Simulation summary

rhombohedral KNdTe2(10-14) covered by cubic RuAl(110), coincidence cell 2 was studied in r2SCAN+rVV10 with HSE06 band edges (remark: this method failed a lab check: a barrier's change between two metals on one substrate; 4f levels left out), where its electron injection barrier equals 0.637 eV and its hole injection barrier equals 0.952 eV. Within r2SCAN+rVV10 with HSE06 band edges, the trigonal SrMg2As2(0001)/orthorhombic Te2SO7(110) heterojunction is found to have a VBO (SrMg2As2 relative to Te2SO7) of 2.55 eV and a CBO (SrMg2As2 relative to Te2SO7) of -0.419 eV. a tetragonal CuAl2(110)/hexagonal BaAgSb(0001) junction was studied in r2SCAN+rVV10 (remark: this method failed a lab check: work of separation), where its interfacial work of separation equals 0.934 J/m². Within r2SCAN+rVV10 with HSE06 band edges, the cubic Dy2O3(110)/cubic CdF2(110) heterojunction (remark: 4f levels left out) is found to have a VBO (Dy2O3 relative to CdF2) of 2.20 eV and a CBO (Dy2O3 relative to CdF2) of 2.47 eV. a cubic LuIr2(111)/trigonal ZrSe2(0001) junction was studied in r2SCAN+rVV10 (remark: this method failed a lab check: work of separation), where its interfacial work of separation equals 1.52 J/m². PtSeTe on MoSSe was studied in r2SCAN+rVV10 with HSE06 band edges, where its CBO (PtSeTe relative to MoSSe) equals -0.0955 eV. Pnma BaCO3(100) on P63/mmc MoTe2(0001), fit 2 was studied in r2SCAN+rVV10, where its interfacial work of separation equals 0.292 J/m², its shortest distance across the interface equals 3.13 Å and its interface dipole equals -0.155 eV. Within r2SCAN+rVV10, a tetragonal Nb5Ge3(211)/rhombohedral Th3N4(0001) junction is found to have a shortest distance across the interface of 2.02 Å and an interface dipole of 1.29 eV. a TiO2(110) (P4_2/mnm)/tetragonal PdS(110) junction was studied in r2SCAN+rVV10, where its interfacial work of separation equals 0.362 J/m², its shortest distance across the interface equals 1.63 Å and its interface dipole equals -0.926 eV. Within DFT-r2SCAN, CaBe2Ge2-type YIr2Si2 is found to have an E_f of -1.15 eV per atom. Au/AlGaSb2(001) was studied in DFT-r2SCAN, where its interfacial energy σ equals -0.133 J/m². Within r2SCAN+rVV10, the interface between Pt(001) and HfSiO4(100) (zircon type) (remark: this method failed a lab check: a work of adhesion's change between two substrates) is found to have an interfacial work of separation of 1.08 J/m², an effective work of adhesion min(W_sep, 2γ_metal) of 1.08 J/m² and a contact angle θ of 125 degrees.